{"formula": "cleavage of the RuCl2(CO)–CO bond in gas-phase RuCl2(CO)2", "xc": "r²SCAN-D4//ωB97X-D3(BJ)", "remark": "not checked against measurements", "dissociation energy at 0 K [eV]": 1.89}
{"formula": "MgO", "case": "Cu incorporated on the Mg sublattice (Cu_{Mg})", "xc": "r²SCAN with HSE06 band edges", "remark": "this method missed its lab check on levels", "ZPL (h⁺ capture at q = -1) [eV]": 3.86, "structural relaxation energy after a defect of charge -1 captures a hole [eV]": 1.25, "average vibrational quantum for hole capture by a center of charge -1 [meV]": 67, "lower limit on the Huang–Rhys factor for hole capture by a center of charge -1": 18.6, "classical activation energy for non-radiative capture of a hole by the defect with charge -1 [eV]": 1.36, "spectral width of the emission at T = 300 K (h⁺ capture, initial q = -1) [eV]": 0.74}
{"formula": "a-Al2O3 on monolayer MoS2", "case": "Al atom (bonded to 6 O at 1.83 to 1.97 Å; 5.9 Å into the amorphous Al2O3 from the interface) in a stack", "xc": "HSE06 ΔSCF on HSE06+D3(BJ) geometries", "remark": "atoms' shifts narrowly missed their lab check; one small model of the interface; the frozen core made Al's shifts 12% off in test molecules", "ΔEB(Al 2p) referenced to the average line position inside the a-Al2O3 layer [eV]": -0.38}
{"formula": "amorphous SiO2 on rutile SnO2(101)", "case": "O atom (bonded to 2 Si at 1.59 to 1.60 Å with an angle of 142°; 5.5 Å into the amorphous SiO2 from the interface) in a stack", "xc": "HSE06 ΔSCF", "remark": "atoms' shifts narrowly missed their lab check; one small model of the interface; includes this model's interface dipole", "core-level O 1s binding-energy shift (relative to the mean line inside the rutile SnO2) [eV]": 0.91}
{"formula": "Si", "sg": "Fd-3m", "case": "Ga_Si at the (111) CTB, charge -1", "xc": "r²SCAN (VASP)", "Bader charge of Ga at the site nearest the fault plane [e]": 0.1, "minimum Ga–Si separation for the site nearest the fault plane [Å]": 2.378, "off-center displacement of Ga at the site closest to the fault plane [Å]": 0.00, "gallium Bader net charge away from the fault (bulk-like site) [e]": 0.1, "shortest Ga–Si bond length far from the fault [Å]": 2.376, "off-center displacement of Ga far from the fault [Å]": 0.00}
{"formula": "β-Si3N4(0001) substrate with reactive-site densities of 6.0 NH2/nm² and 6.0 NH/nm²", "case": "reaction N-Zr(NMe2)3* + NH3 → N-Zr(NH2)(NMe2)2* + HNMe2 (co-reactant's ligand exchange; following N-H* + Zr(NMe2)4 → N-Zr(NMe2)3* + HNMe2; the grafted Zr is bonded to one NH and one NH2 of the surface), 1.50 nm² cell", "xc": "r²SCAN+rVV10", "remark": "the saddle covers only part of the step", "ZPE contribution to the surface reaction barrier Ea, referenced to the adsorbed reactant [eV]": -0.10, "zero-point vibrational energy (ZPVE) correction to the TS energy, relative to the separated reactants [eV]": 0.00}
{"formula": "elementary step cyclo[CH(SiCl3)CHCHCHCH]_ads → cyclo[CH(SiCl2)CHCHCHCH]_ads + Cl_ads at the Si-terminated Mo3Si(110) surface", "xc": "harmonic transition-state theory on RPBE//rev-vdW-DF2", "remark": "DFT didn't follow the whole path", "common logarithm of the rate constant of the back reaction in s⁻¹ per site, at 300 °C and unit coverages": 0.9, "log10 of the fraction of gas-phase collisions with the surface that lead to reaction at 300 °C": -14.6}
{"formula": "beta-Ga2O3", "sg": "C2/m", "case": "Ga monovacancy (V_{Ga}), charge 0, spin 1/2, on the Ga site with 4 O at a mean 1.84 Å, about C1 symmetry, nucleus: Ga with 5 O at 1.88 to 2.10 Å, 3.79 Å from the atom with the most spin", "xc": "PBEsol on HSE06 geometries", "remark": "this charge is never the stable one", "e²qQ/h for ⁶⁹Ga [MHz]": 27.2, "spin density integrated over the atom's Voronoi cell [electrons]": 0.003}